Calculations on AlGaB₂P₄ [#6] with GAM yield a heat of formation of 0.1 eV per atom.
With hybrid DFT (HSE06), we obtain for the Hf-Ta-W compound HfTa₂W₃ [#38] (remark: doubtful: it includes the strain energy of another functional's geometry) a heat of formation of 0.1 eV per atom.
Calculations on the Y-Rh-Ga compound YRh₃Ga₂ [#191] with DFT (PBEsol) yield a heat of formation of -0.8 eV per atom.
With hybrid DFT (HSE06), we obtain for SnSi₇ (tin silicide) [#35] (remark: doubtful: it includes the strain energy of another functional's geometry) a heat of formation of 0.2 eV per atom.
With PET-MAD-S 1.6 (machine-learned potential), we obtain for the La-Ti-Au-Ga compound LaTiAu₂Ga [#119] a heat of formation of -0.6 eV per atom.
Calculations on Sc₂Ge (scandium germanide) [#194] with SevenNet-l3i5 (machine-learned potential) yield a heat of formation of -0.6 eV per atom.
With MACE-MPA-0 (machine-learned potential), we obtain for Mo₄Ta₂C₃N₃ [#156] a heat of formation of -0.4 eV per atom.
With hybrid DFT (HSE06), we obtain for In₂TeMoO₈ [#65] a heat of formation of -1.5 eV per atom.